DFT results

compound & space group & system & functional & remark & result \\
\hline
Al$_{3}$V (vanadium trialuminide) & I4/mmm & anti-site disordering, D0₂₂, LRO parameter 0.75 on a scale from 0 (random) to 1 (ordered), ferromagnetic initial moments & GGA-PBEsol & - & density 3.74 g/cm3; volumetric strain with respect to the ideal crystal with an equal number of sites (error bar of at least 0.5 percentage points) 1.5 % \\
In3AlAs4 & P-43m & Ca on In's site, an ordered alloy & r2SCAN+rVV10 with HSE06 band edges & a further charge may be stable; this method missed its lab check & highest stable charge state 0.00 e; q$_{min}$ (lowest stable charge state) -1 e \\
VN & P-6m2 & dissolved Os, rich limits set by the pure elements or spontaneous vacancies, ignoring other compounds & optB86b-vdW on r2SCAN geometries & the same calculation in r2SCAN missed its lab check & equilibrium E$_{a}$ for V-vacancy-assisted diffusion from the ground-state site, V-rich 7.12 eV; equilibrium activation energy for diffusion by the V vacancy mechanism, relative to its most stable site (N-rich limit) 4.38 eV \\
gas-phase abstraction Pt(MeCp)(CH3)3 + Br → Pt(MeCp)(CH2)(CH3)2 + HBr & - & - & ωB97X-D3(BJ) & - & d(C-H) for the reacting bond of reactant 1 1.10 Å; Mayer bond order of the reacting C-H bond in the first reactant 0.96; first reactant's Hirshfeld charge on platinum 0.49 e; net atomic charge on the first reactant's reaction-site C from Hirshfeld population analysis -0.22 e \\
SiHF(ads) → SiH(ads) + F(ads) on NiSi(010) (Ni/Si termination, b < a < c) & - & - & harmonic transition-state theory on rev-vdW-DF2 & this method missed its lab check on barriers; the barrier may be far too high, as the top wasn't joined to the reactant; no saddle, as the path falls straight to the products & log₁₀ of the forward rate constant k$_{f}$ (s⁻¹) at 200 °C 8.1; log₁₀ of the forward rate constant k$_{f}$ (s⁻¹) at 300 °C 8.9; log₁₀ of the forward rate constant k$_{f}$ (s⁻¹) at 400 °C 9.4; common logarithm of the rate constant of the back reaction in s⁻¹ per site, at 300 °C and unit coverages 7.1 \\
amorphous InGaZnO4 of low density (5.53 g/cm³) & - & O atom (neighbours Ga at 1.83 Å (which has 4 O), Ga at 1.83 Å (2 O), Zn at 2.00 Å (4 O); 2.89 Å from the defect) at an O vacancy holding one H (charge 0; as H on metal; the missing O was bonded to 1 Ga and 2 Zn; nearest metals Zn at 1.6 Å, Zn at 1.8 Å, Ga at 2.2 Å, Zn at 3.3 Å and Ga at 3.3 Å) & r²SCAN & not checked against measurements; a learned potential made the glass; this form is never the stable one in HSE06 & ¹⁷O isotropic hyperfine coupling constant -43.0 MHz; smallest-magnitude principal value of the ¹⁷O hyperfine tensor -28.3 MHz; intermediate-magnitude principal value of the ¹⁷O hyperfine tensor -28.5 MHz; principal ¹⁷O HFCC (largest in magnitude) -72.1 MHz \\
3C polytype of SiC (F-43m) with beryllium substituting for 3.12% of the carbon at a dopant density of 1.5×10²¹ cm⁻³ & - & ordered neutral dopants, r2SCAN lattice parameters of the pristine host, site symmetry -42m, spin-orbit coupling neglected & HSE06 on r2SCAN geometries & not checked against measurements; another form is close in energy, and other methods may prefer it; one dopant per cell can't show mixed charge states & number of delocalized host-band carriers per dopant atom 0.00 \\
NbAl$_{3}$ (niobium trialuminide) & I4/mmm & D0₂₂, equal biaxial tensile strain within the (110) plane, zero stress along the plane normal & GGA-PBEsol & not checked against measurements; in r2SCAN an instability sets in before the peak & ideal biaxial strength (first maximum of the true stress) 24.5 GPa; engineering strain at the ideal biaxial strength 18 % \\
HfZrO4 & Pc & Al on Hf's site next to C on O's site, polar orthorhombic phase, Hf and Zr in alternate (001) planes, charge 0, spin 1/2, on the O site with 2 Hf and 1 Zr at a mean 2.11 Å, about C1 symmetry, nucleus: O with 1 Hf at 2.03 Å and 2 Zr at 2.04 to 2.13 Å, 3.06 Å from the atom with the most spin & PBEsol on HSE06 geometries & - & isotropic hyperfine interaction with the oxygen-17 nucleus -9.87 MHz; uniaxial hyperfine constant b of the oxygen-17 nucleus (A∥ = a + 2b) -2.06 MHz; eQV_zz/h at the ¹⁷O nucleus -0.79 MHz; site spin magnetisation (Voronoi-cell integration) 0.018 electrons \\
α-cristobalite SiO2(101) with 4.9 OCH3 per nm² & - & In atom (in C2H6In; bonded to 2 C, and to O of the surface) of reacted InMe3 (split into C2H6In (on O) and C2H6 (with CH3 from the slab, with no bond to the surface)), coverage 0.61 per nm² & r2SCAN on r2SCAN+rVV10 geometries & other products may be lower & ground-state QTAIM charge of In 1.44 e; Bader charge on core-ionised In, counting the hole's positive charge 1.84 e; core-hole-induced increase in the adsorbate's Bader electron count (overestimates CT) 0.26 \\
gas-phase conversion of MoOF$_{4}$ to MoO(OOH)F$_{3}$ via protonolysis by H$_{2}$O$_{2}$ with release of HF & - & - & transition-state theory with Eckart tunneling on ωB97M-V//ωB97X-D3(BJ) & this method missed its lab check on rates & log10 of the per-collision reaction probability at 100 °C in the high-pressure limit -9.4; log10 of the per-collision reaction probability at 200 °C in the high-pressure limit -8.4; log10 of the per-collision reaction probability at 300 °C in the high-pressure limit -7.7; log10 of the per-collision reaction probability at 400 °C in the high-pressure limit -7.2 \\
Ga vacancy near the interface of SiO$_{2}$ on the polar faces of GaN & - & 1.2 Å into the GaN from interface 2, the N face, (000-1), of GaN against SiO2, at a site bonded to 4 N, Fermi level at the VBM of GaN, against α-Ga & HISS & one site in one model; the defect moves or rebonds away from this site; a hybrid's energy for a metal is a doubtful reference; not checked against measurements & E$_{form}$(q = -1) 8.59 eV; E$_{form}$(q = -2) 10.75 eV \\
the gas-phase dissociative electron attachment e⁻ + CoCp(C2Me2) → Co(C2Me2) + Cp⁻ & - & C2Me2: 2-butyne & PBE0-D3(BJ)//ωB97X-D3(BJ) & not checked against measurements; a ground state's spin is unsure & thermodynamic threshold energy at 0 K 2.30 eV \\
formation of IrO(CH$_{2}$CHCH$_{2}$)(CO)$_{3}$ and N$_{2}$ from Ir(CH$_{2}$CHCH$_{2}$)(CO)$_{3}$ and N$_{2}$O by gas-phase O-atom transfer & - & - & transition-state theory with Eckart tunneling on r2SCAN-D4//ωB97X-D3(BJ) & the same calculation in ωB97M-V missed its lab check on rates; the pair may be trapped as a complex; a far lower saddle may exist & log₁₀ of the second-order rate constant (cm³ molecule⁻¹ s⁻¹) in the infinite-pressure limit at 100 °C -37.5; log₁₀ of the second-order rate constant (cm³ molecule⁻¹ s⁻¹) in the infinite-pressure limit at 200 °C -32.3; log₁₀ of the second-order rate constant (cm³ molecule⁻¹ s⁻¹) in the infinite-pressure limit at 300 °C -28.8; log₁₀ of the second-order rate constant (cm³ molecule⁻¹ s⁻¹) in the infinite-pressure limit at 400 °C -26.4 \\
ZrB$_{2}$ (zirconium diboride) & P6/mmm & substitutional Bi on the Zr site & optB86b-vdW on r2SCAN geometries & not checked against measurements; may not be converged with the cell's size & defect formation energy of dissolved Bi, chemical potentials fixed by bulk Bi and bulk Zr 8.08 eV \\
amorphous multicomponent oxide with In, Ga and Zn cations in a mole ratio of 5:1:3 & - & Ga atom (with a share of the trapped electrons; neighbours O at 1.81, 1.86 and 1.89 Å; nearest metal In at 2.66 Å; 2.52 Å from the defect) at an O vacancy holding one H (charge -1; as H on metal; the missing O was bonded to 1 In, 1 Ga and 1 Zn; nearest metals Zn at 1.5 Å, In at 2.1 Å, Ga at 2.5 Å, Zn at 3.3 Å and Zn at 3.4 Å) & r²SCAN & such values missed their lab check; a learned potential made the glass; it may ionize in a larger cell; metals trap two of the electrons, and in HSE06 such forms are almost never as stable as charge +1 & ⁷¹Ga quadrupolar coupling constant C_Q -15.1 MHz; asymmetry η$_{Q}$ of the quadrupole coupling tensor 0.72 \\
wurtzite zinc oxide & - & Mg–Cu defect pair (Mg$_{\mathrm{Zn}}$–Cu$_{\mathrm{Zn}}$), charge +1, spin 1, about C1 symmetry, nucleus: O with 1 Cu at 1.89 Å, 1 Mg at 1.97 Å and 2 Zn at 2.03 to 2.04 Å, 1.89 Å from the atom with the most spin & PBEsol on HSE06 geometries & the sign means little, as η is near 1 & eQV_zz/h at the ¹⁷O nucleus 3.08 MHz \\
4H-silicon carbide & P6$_{3}$mc & N–S defect pair (N$_{\mathrm{i}}$–S$_{\mathrm{C}}$), 4H host, 0 charge state, spin-1/2 center at the carbon h site, symmetry close to C1 & HSE & this charge is never the stable one & total carbon spin population 0.31 electrons; total nitrogen spin population 0.00 electrons; total sulfur spin population 0.02 electrons; total silicon spin population 0.67 electrons \\
CH$_{3}$CH$_{2}$O adsorbed on the (111) face of iridium with an existing adlayer of 1.9 EtCp/nm² & - & surface cell area 1.61 nm² & RPBE//rev-vdW-DF2 & the same calculation in rev-vdW-DF2 missed its lab check on clean surfaces; the clean surface's cell may differ in width & change in adsorption energy relative to the clean surface (positive = weaker binding) 0.18 eV \\
amorphous Ga2O3 & - & O atom (bonded to 3 Ga; 2.72 Å from the defect) at an O vacancy holding one H (charge -1; as H on metal; the missing O was bonded to 3 Ga; nearest metals Ga at 1.7 Å, Ga at 1.9 Å, Ga at 2.1 Å, Ga at 3.1 Å and Ga at 3.3 Å) & LAK on r2SCAN geometries & such values missed their lab check; a learned potential made the glass; metals trap two of the electrons; includes a lasting rearrangement of the glass & ¹⁷O quadrupole coupling constant (C_Q) 5.25 MHz \\
cleavage of HI* to H* + I* on Mo(110) with a preadsorbed Br adlayer of areal density 6.2 nm⁻² & - & surface cell area 1.12 nm² & harmonic transition-state theory on RPBE//rev-vdW-DF2 & the saddle is mainly another motion than the bond's breaking; the reactant is unbound in this method, so this means little & log₁₀ of the forward rate constant k$_{f}$ (s⁻¹) at 200 °C 12.3; log₁₀ of the forward rate constant k$_{f}$ (s⁻¹) at 300 °C 12.5; log₁₀ of the forward rate constant k$_{f}$ (s⁻¹) at 400 °C 12.6 \\
Si$_{36}$O$_{75}$H$_{6}$ model of amorphous SiO$_{2}$ with a 1:6 OH-to-Si ratio & - & reaction Si-OH + CH3OH → Si-OCH3 + H2O of one molecule with one Si-OH bond, mean value for 3 representative bonds & r2SCAN on r2SCAN+rVV10 geometries & the same calculation in r2SCAN+rVV10 missed its lab check on reaction energies; the glass is a bond-switching model & reaction energy E$_{rxn}$ (w.r.t. the isolated molecule and bare glass, by-product outgassed, negative if downhill) 0.27 eV \\
structurally distorted (100)-oriented cubic TaN with a bare surface & - & Mo atom (bonded to O and 4 Cl, and to N and Ta of the surface) of intact adsorbed MoOCl4, adsorbed at an areal density of 0.65/nm² & PBEsol ΔSCF on r2SCAN+rVV10 geometries & not checked against measurements; the thin slab distorts; the surface is metastable, as it has a lower form; partly dissociated, with a bond stretched by over 18%; the slab is probably too thin, so it may be 0.4 eV off; at best metastable, as a reacted form is lower; less sure for a transition metal in a compound & E$_{B}$(Mo 3d5/2) + φ(adsorbate-free surface) − E$_{B}$(Mo 3d5/2 of gaseous MoOCl$_{4}$, site bonded to O and 4 Cl) -7.66 eV \\
Co substituting for Si at the Σ9 (221)[1$\bar{1}$0] symmetric tilt grain boundary of fluorite CoSi$_{2}$ & - & boundary loaded with 0.79 solute atoms per nm² & r2SCAN + Landauer transport & this method missed its lab check on pure metals' clean boundaries; a lower, rearranged form isn't counted; what a magnetic solute adds depends strongly on the functional; the functionals differ on the solute's moment; may not be converged & spin-up RA product 4.97 fΩ m²; RA of the spin-down channel alone 6.19 fΩ m² \\